We ran r2SCAN+rVV10 shifted to the HSE06 gap on monoclinic C4H12N18O4Zn (P21/c, monoclinic) and found that its direct optical absorption onset E_onset at 1 μm⁻¹ is 4.84 eV, its calculated offset of the absorption onset above the band gap is 0.00 eV, its direct optical absorption onset E_onset at 10 μm⁻¹ is 5.14 eV, its α_direct at λ = 589 nm is 0.00 per μm and its ideal PCE at 0.5 μm absorber thickness (direct transitions only) is 0.0 %.
When orthorhombic ErScS3 (Pnma, orthorhombic) is calculated with r2SCAN shifted to the HSE06 gap (remark: 4f levels left out), the direct optical absorption onset E_onset at 1 μm⁻¹ is 3.10 eV, the calculated offset of the absorption onset above the band gap is 0.40 eV, the direct optical absorption onset E_onset at 10 μm⁻¹ is 3.33 eV, the α_direct at λ = 589 nm is 0.00 per μm and the ideal PCE at 0.5 μm absorber thickness (direct transitions only) is 3.4 %.
We ran r2SCAN+rVV10 shifted to the HSE06 gap on orthorhombic GaAlP2S8 (P222, orthorhombic) and found that its direct optical absorption onset E_onset at 1 μm⁻¹ is 3.92 eV, its calculated offset of the absorption onset above the band gap is 0.21 eV, its direct optical absorption onset E_onset at 10 μm⁻¹ is 4.55 eV, its α_direct at λ = 589 nm is 0.00 per μm and its ideal PCE at 0.5 μm absorber thickness (direct transitions only) is 0.1 %.
We ran r2SCAN+rVV10 shifted to the HSE06 gap on monoclinic C10H21Br2N3 (P21, monoclinic) and found that its direct optical absorption onset E_onset at 1 μm⁻¹ is 5.24 eV, its calculated offset of the absorption onset above the band gap is 0.03 eV, its direct optical absorption onset E_onset at 10 μm⁻¹ is 5.57 eV, its α_direct at λ = 589 nm is 0.00 per μm and its ideal PCE at 0.5 μm absorber thickness (direct transitions only) is 0.0 %.
When triclinic Ca3Fe2Mo2O12 (P1, triclinic) is calculated with r2SCAN+U shifted to the HSE06 gap, the direct optical absorption onset E_onset at 1 μm⁻¹ is 3.10 eV, the calculated offset of the absorption onset above the band gap is 0.13 eV, the direct optical absorption onset E_onset at 10 μm⁻¹ is 3.33 eV, the α_direct at λ = 589 nm is 0.00 per μm and the ideal PCE at 0.5 μm absorber thickness (direct transitions only) is 3.3 %.
We ran r2SCAN+rVV10 shifted to the HSE06 gap on monoclinic Mg3Ga2Cl8 (C2/m, monoclinic) and found that its direct optical absorption onset E_onset at 1 μm⁻¹ is 4.98 eV, its calculated offset of the absorption onset above the band gap is 0.05 eV, its direct optical absorption onset E_onset at 10 μm⁻¹ is 5.12 eV, its α_direct at λ = 589 nm is 0.00 per μm and its ideal PCE at 0.5 μm absorber thickness (direct transitions only) is 0.0 %.
We ran r2SCAN shifted to the HSE06 gap on monoclinic Bi(SO3)F (P21/m, monoclinic) and found that its direct optical absorption onset E_onset at 1 μm⁻¹ is 4.81 eV, its calculated offset of the absorption onset above the band gap is 0.18 eV, its direct optical absorption onset E_onset at 10 μm⁻¹ is 5.45 eV, its α_direct at λ = 589 nm is 0.00 per μm and its ideal PCE at 0.5 μm absorber thickness (direct transitions only) is 0.0 %.
We ran r2SCAN+rVV10 shifted to the HSE06 gap on Pb2SnCl8 (C2/m) and found that its direct optical absorption onset E_onset at 1 μm⁻¹ is 3.48 eV, its calculated offset of the absorption onset above the band gap is 0.03 eV, its direct optical absorption onset E_onset at 10 μm⁻¹ is 3.80 eV, its α_direct at λ = 589 nm is 0.00 per μm and its ideal PCE at 0.5 μm absorber thickness (direct transitions only) is 1.4 %.